Simulation summary

r²SCAN gives orthorhombic SrCd2O3 (Immm, no. 71) a calculated density of 6.68 g/cc, a formation energy ΔEcp relative to the most competing phases of 79 meV/atom and a crystal binding energy relative to isolated atoms of 3.83 eV atom⁻¹. r²SCAN+U predicts that trigonal NiAsO3 (P-31m, no. 162) (temperature: 300) (remark: without scattering by spins) has a r2SCAN+U Boltzmann-transport lattice thermal conductivity κl along the highest-κ direction at room temperature of 21.24 W m-1 K-1, a κl,avg (300 K, isotopically pure, BTE, r²SCAN+U) of 19.24 W m-1 K-1, a r2SCAN+U phonon thermal conductivity in the a direction at room temperature from Boltzmann transport theory of 21.24 W m-1 K-1, a lattice thermal conductivity along the b axis at room temperature (BTE, r2SCAN+U) of 21.24 W m-1 K-1 and a lattice thermal conductivity along the c axis at room temperature (BTE, r2SCAN+U) of 14.75 W m-1 K-1. r²SCAN predicts that orthorhombic LaGeH(112) surface (Pnma, no. 62) has a surface energy per unit area of 0.9 J m-2. HSE06, on the structure from r²SCAN+U, of the electrons alone, at long wavelengths gives calcite-type FeBO3 (R-3c) a refractive index n (HSE06) of 2.103 and a Δn (HSE06) of 0.069. When FeBO3 (R-3c) is measured, the refractive index is 2.1 (calcite type, single crystal, at 525 nm). r²SCAN predicts that NbCuAl (Amm2) has a volume per atom of 14 Å³ per atom. PBEsol gives Ga3Te (R-3m) (wavelength: 633, thickness: 10) a smallest eigenvalue of the plasma frequency tensor of 7.22 eV, an intermediate-to-maximum principal plasma frequency ratio of 0.90, a R(633 nm) of 79 %, a −ε1/ε2 at 633 nm of 1.09, a perceptual lightness L* of 91 and an a* (redness/greenness) of 1. r²SCAN gives tetragonal TiPt2Cu (I4/mmm, no. 139) a shear modulus μ of 95 GPa and a modulus of elasticity in tension of 249 GPa. r²SCAN predicts that tetragonal AgIn3P2Se2 (P-4m2, no. 115) has a ΔEf of -0.5 eV atom⁻¹. r²SCAN predicts that L21 Ni2NbGa(211) surface (spin polarisation off) has a surface energy per unit area of 2.1 J m-2. G₀W₀@r²SCAN gives tetragonal Ag2GaBS4 (I-4, no. 82) a hole Fermi-surface complexity factor from one-shot GW of 2.8, a G0W0 hole effective mass along the lightest direction of 0.83 m₀, a mh* (G0W0, heaviest direction) of 1.85 m₀, an assured hole complexity factor (G0W0) of 2.8 and an assured hole density-of-states effective mass (G0W0) of 2.02 m₀. r²SCAN+U predicts that the (01-12) surface of CuFeO3 (R-3) has an ionization potential (IP) of 6.1 eV. r²SCAN+rVV10 gives the (102) surface of Ti2MoZn (P4/mmm) a surface energy per unit area of 2.4 J m-2. PBEsol gives monoclinic Sc6CP2 (P2_1/c, no. 14) a volume per atom of 18 Å³ per atom. HSE06 gives PbBPO5 (P3121) a calculated bandgap energy of 6.1 eV. HSE06 gives tetragonal CaGa2Se4 (I-4, no. 82) a calculated bandgap energy of 3.2 eV. HSE06, on the structure from r²SCAN+U predicts that monoclinic CaLaFeTaO6 (Pc, no. 7) has an ε∞ of 4.33.